Calculated properties

MS-PBEl gives SrMn2Sb2 (I4/mmm, tetragonal) (at 0.5 gigapascals) a magnetic moment per atom of 0.0 μB per atom.
HSE12 gives La2NiIr (Cm, monoclinic) a near-Fermi-level density of states (DOS, window half-width ≈ 0.4 eV) of 0.684 states/eV per atom, a highest zone-center phonon frequency of the computed cell of 265.9 cm^-1 and a LaIr–LaNi mixing energy (R-3m endmembers as reference) of -27.96 meV atom⁻¹.
HSE06+BSE predicts that CdZrF6 (Fm-3m, cubic) has a lowest direct exciton binding energy of 2.718 eV, a lowest dipole-allowed exciton energy of 6.401 eV and a RI at 589 nm (incl. excitons) of 1.524.
r²SCAN gives Si4CGe3 (Amm2, orthorhombic) a volume per atom of 18 Å³ per atom.
optPBE-vdW gives ScSnO2 (C2/m, monoclinic) a volume per atom of 15 Å³ per atom.
TM predicts that HfZr3Ge4 (Cm) (remark: doubtful: it includes the strain energy of another functional's geometry) has a formation energy from the elements of -0.9 eV atom⁻¹.
GGA-PBEsol gives Au3AgZn2 (P4/mmm, tetragonal) a formation energy from the elements of -0.2 eV atom⁻¹.
GGA-PBEsol predicts that Zr2Fe2Sn (Cmmm, orthorhombic) has a magnetic moment per atom of 0.3 μB per atom.
GGA-PBEsol gives CaCo2SiSn (I4mm, tetragonal) a near-Fermi-level density of states (DOS, window half-width ≈ 0.2 eV) of 0.452 states/eV per atom, a polycrystalline shear modulus in the Voigt-Reuss-Hill approximation of 58.10 GPa, an E_VRH of 146.1 GPa, a c11 of 175.5 GPa, a c12 of 71.02 GPa and a c13 of 69.38 GPa.
optB88-vdW gives CaAg3Al2 (Cmmm, orthorhombic) a near-Fermi-level density of states (DOS, window half-width ≈ 0.2 eV) of 0.351 states/eV per atom.
GGA-PBEsol gives Sr2Zn3Ge (R-3m, rhombohedral) a ρ of 5.780 g cm⁻³, an average nearest-neighbor distance of 2.955 Å, an a-axis length of 5.561 Å, a c lattice constant of 14.29 Å and a ⟨d⟩ from the Zn site to its 12 NNs of 3.072 Å.
GGA-PBEsol predicts that AlB2P3 (P3m1, trigonal) (remark: without LO-TO splitting) has an ω_max(Γ) of 748 cm^-1.
GGA-PBEsol gives MgTi2B6 (P6/mmm) (on the lattice of MgSc2B6) an electrical resistivity at 300 K of 18 μΩ·cm.
r²SCAN+SOC predicts that SrCr2C2 (I4/mmm, tetragonal) has a calculated Eg of 0.0 eV.
r²SCAN gives Ag2AlBS4 (I-4, tetragonal) (biaxially strained by -1.5% in the (001) plane) (remark: without LO-TO splitting) an ω_max(Γ) of 606 cm^-1.
r²SCAN predicts that Ca3AsBrCl2 (P4/mmm, tetragonal) has a frequency of the lowest Γ-point optical mode (negative values denote imaginary frequencies) of 37.98 cm^-1, an average ε∞ of 4.237 and a directionally averaged long-wavelength refractive index of 2.058.